Formula	Space group	Functional	Onset of direct absorption at 1 per μm [eV]	Calculated onset above band gap [eV]	Onset of direct absorption at 10 per μm [eV]	Direct absorption at 589 nm [per μm]	Efficiency of an ideal solar cell 0.5 μm thick by direct absorption [%]
Mn9Al2Si8O24(OH)8	P-1	r2SCAN+U shifted to the HSE06 gap	5.53	1.20	7.07	0.00	0.0
Y3BS6	Cmc21	r2SCAN shifted to the HSE06 gap	3.12	0.24	3.53	0.00	3.6
diopside (CaMgSi<sub>2</sub>O<sub>6</sub>)	-	r2SCAN shifted to the HSE06 gap	7.15	0.14	8.32	0.00	0.0
NaLiSn2Br6	R3	r2SCAN+rVV10 shifted to the HSE06 gap	3.47	0.10	3.72	0.00	1.3
K<sub>3</sub>Mg<sub>2</sub>VF<sub>9</sub>	P-3m1, No. 164	r2SCAN+U shifted to the HSE06 gap	7.38	3.29	9.50	0.00	0.0
GaF<sub>3</sub>	Cmcm, No. 63	r2SCAN shifted to the HSE06 gap	8.14	0.42	8.55	0.00	0.0
K3La3ZrO8	R-3m	r2SCAN shifted to the HSE06 gap	5.07	0.06	5.69	0.00	0.0
(NH<sub>4</sub>)<sub>2</sub>Cd<sub>3</sub>(SO<sub>4</sub>)<sub>3</sub>(OH)<sub>2</sub>·2H<sub>2</sub>O	Cmc2<sub>1</sub>, No. 36	r2SCAN+rVV10 shifted to the HSE06 gap	5.79	0.36	7.56	0.00	0.0